Computed values

Task: estimate the PET-OMat-S (machine-learned potential) result for YZrP₂ (R-3m).
Answer: lowest ω_opt(Γ) (< 0 if imaginary) 136.5 cm-1

Task: estimate the PBEsol result for LiTaIrAl (F-43m).
Answer: lowest ω_opt(Γ) (< 0 if imaginary) 171.9 cm-1

Task: estimate the PBEsol result for SrPt2Ge (P63/mmc).
Answer: lowest ω_opt(Γ) (< 0 if imaginary) 32.83 cm-1

Q: What does PBEsol give for Y5NiAu4 (P4/mmm)?
A: The lowest ω_opt(Γ) (< 0 if imaginary) is 29.38 cm-1.